PBEsol gives Eu$_{2}$H$_{3}$F [P$\bar{3}$m1, trigonal] a calculated density of 7.379 g/cm^3, a mean NN distance of 2.360 Å, an a of 3.869 Å, a c lattice constant of 5.659 Å and an average F-site bond length (14 nearest neighbors) of 2.777 Å. r²SCAN predicts that Pt$_{4}$PdNi [Cmmm, orthorhombic] has a calculated density of 17.51 g/cm^3, a mean NN distance of 2.643 Å, an a of 2.719 Å, a unit-cell parameter b of 14.10 Å, a c lattice constant of 4.679 Å and an average Pt-site bond length (12 nearest neighbors) of 2.816 Å. PBEsol gives USn [R$\bar{3}$m, rhombohedral] a calculated density of 13.05 g/cm^3, a mean NN distance of 3.081 Å, an a of 3.081 Å, a c lattice constant of 16.57 Å and a minimum distance from Sn to any other atom of 3.081 Å. PBEsol gives LiBGeS$_{4}$ [I$\bar{4}$, tetragonal] a calculated density of 2.773 g/cm^3, a mean NN distance of 2.036 Å, an a of 5.531 Å, a c lattice constant of 8.558 Å and an average Li-site bond length (4 nearest neighbors) of 2.412 Å.